- K₂O₆PuSr₂ (space group C2/m, no. 12): DFT-r2SCAN spontaneous magnetization 0.11 T
- V4Ru5Pd (space group P4/mmm): DFT-r2SCAN spontaneous magnetization 0.083 T, spin polarization at the Fermi level 27 %
- AmCa₂Na₃O₆ (space group C2/m, no. 12): DFT-r2SCAN spontaneous magnetization 0.29 T
- Li₂PaPuSe₄ (space group P2/m, no. 10): DFT-r2SCAN spontaneous magnetization 0.42 T, spin polarization at the Fermi level 100 %
- Ti2CuZn (space group P4/mmm): DFT-r2SCAN spontaneous magnetization 0.37 T, spin polarization at the Fermi level 0.0 %
- CoHf₂Mn₃ (space group R-3m, no. 166): DFT-r2SCAN spontaneous magnetization 1.01 T, spin polarization at the Fermi level 21 %
- Al₆Cu₅Zr₃ (space group Pmmn, no. 59): DFT-r2SCAN spontaneous magnetization 0.030 T, spin polarization at the Fermi level 14 %
- Cl₁₀Cr₃K₄ (space group I4/mmm, no. 139): r2SCAN+U+rVV10 spontaneous magnetization 0.33 T, spin polarization at the Fermi level 100 %
- Ga₂MnNi₉ (space group P4/mmm, no. 123): DFT-r2SCAN spontaneous magnetization 0.64 T, spin polarization at the Fermi level -29 %
- B₂CoFe₅Sc₂ (space group P4/mbm, no. 127): DFT-r2SCAN spontaneous magnetization 1.08 T, spin polarization at the Fermi level -43 %
- NpRb₂S₆U₂ (space group C2/m, no. 12): r2SCAN+rVV10 spontaneous magnetization 0.31 T, spin polarization at the Fermi level 100 %
- O₆PtSr₂Zn (space group I4/m, no. 87): DFT-r2SCAN spontaneous magnetization 0.19 T, spin polarization at the Fermi level -100 %
- AuNi₂Pt₃ (space group P4/mmm, no. 123): DFT-r2SCAN spontaneous magnetization 0.40 T, spin polarization at the Fermi level -60 %
- Co₅Cr (space group C2/m, no. 12): DFT-r2SCAN spontaneous magnetization 0.93 T, spin polarization at the Fermi level -65 %
- LaSbSc (space group I4/mmm, no. 139): r2SCAN+rVV10 spontaneous magnetization 0.24 T, spin polarization at the Fermi level 25 %
- CoV₃Zr₂ (space group Amm2, no. 38): DFT-r2SCAN spontaneous magnetization 0.030 T, spin polarization at the Fermi level 7 %